Simulation summary

1. Na4Sr2MgSi2N6 [C2/m]: r2SCAN maximum directional lattice thermal conductivity at room temperature from the Boltzmann transport equation with r2SCAN 7.00 W/(m K)
2. KYGeS4 [P21]: r2SCAN maximum directional lattice thermal conductivity at room temperature from the Boltzmann transport equation with r2SCAN 1.33 W/(m K)
3. NaYSe2 [R-3m], temperature: 300: r2SCAN maximum directional lattice thermal conductivity at room temperature from the Boltzmann transport equation with r2SCAN 5.81 W/(m K), Tr(κ_L)/3 of the isotopically pure material at room temperature (BTE, r2SCAN functional) 4.53 W/(m K), τ_4ph⁻¹/τ_tot⁻¹ for heat-carrying modes (r2SCAN-BTE, T = 300 K) 15.0 %, phonon mean-free-path at a normalised accumulated thermal conductivity of 0.5 at room temperature (Peierls–Boltzmann equation, r²SCAN) 18.8 nm, aa component of the lattice thermal conductivity tensor at room temperature (BTE with r2SCAN force constants) 5.81 W/(m K), κ_lat,b (300 K, BTE, r2SCAN) 5.81 W/(m K)
4. Cs2SnSe3 [C2/m]: r2SCAN+rVV10 maximum directional lattice thermal conductivity at room temperature from the Boltzmann transport equation with r2SCAN 0.47 W/(m K)